Valence-band holes in marcasite ruthenium diphosphide was studied in HSE06+SOC, where its S (300 K, doping 1e+18 cm⁻³) equals 503 uV/K, its S (300 K, doping 1e+19 cm⁻³) equals 308 uV/K, its S (300 K, doping 1e+20 cm⁻³) equals 135 uV/K and its S (300 K, doping 1e+21 cm⁻³) equals 42 uV/K. Holes in PtS4F (space group P-1) was studied in HSE06+SOC, where its S (300 K, doping 1e+18 cm⁻³) equals 544 uV/K, its S (300 K, doping 1e+19 cm⁻³) equals 349 uV/K, its S (300 K, doping 1e+20 cm⁻³) equals 178 uV/K and its S (300 K, doping 1e+21 cm⁻³) equals 78 uV/K.